At the r2SCAN level, rhombohedral NaHfF5 (R-3) shows a total (electronic + ionic) dielectric constant of 7.8.

At the r2SCAN level, monoclinic LiV2ReO9 (P2) shows a total (electronic + ionic) dielectric constant of 8.2.

At the r2SCAN level, Na5Li3Nb8O24 (R3) shows a total (electronic + ionic) dielectric constant of 35.8.

At the r²SCAN+rVV10 level, tetragonal ThOTe (P4/nmm) shows a total (electronic + ionic) dielectric constant of 26.7.

According to r²SCAN+rVV10, tetragonal Cs2SrI4 (I4/mmm) has a total (electronic + ionic) dielectric constant of 10.9.

At the r2SCAN level, monoclinic LiAlF4 (C2/c) shows a total (electronic + ionic) dielectric constant of 5.1.

At the r2SCAN level, cubic La3Sb5O12 (I-43m) shows a total (electronic + ionic) dielectric constant of 19.5.

According to HSE06, KNaTiO3 (C2/c) has a total (electronic + ionic) dielectric constant of 10.7.

According to r2SCAN, tetragonal Cs2ZrSCl4 (P4mm) has a total (electronic + ionic) dielectric constant of 12.9.

According to r²SCAN+rVV10, orthorhombic Tl2HgBr4 (Pbam) has a total (electronic + ionic) dielectric constant of 19.1.

According to r²SCAN+rVV10, tetragonal Tl2SrCl4 (I4/mmm) has a total (electronic + ionic) dielectric constant of 13.0.

At the r²SCAN+rVV10 level, tetragonal Ag4CuI4Br (I-4) shows a total (electronic + ionic) dielectric constant of 6.6.

According to r2SCAN, orthorhombic LiMgH3 (Pna21) has a total (electronic + ionic) dielectric constant of 13.3.

According to r²SCAN+rVV10, rhombohedral Na4CaSb2 (R-3m) has a total (electronic + ionic) dielectric constant of 15.5.

According to r2SCAN, tetragonal Sr2TiGeO6 (P4/mmm) has a total (electronic + ionic) dielectric constant of 118.7.

According to r²SCAN+D4, monoclinic AuC4N3 (P21/m) has a total (electronic + ionic) dielectric constant of 4.8.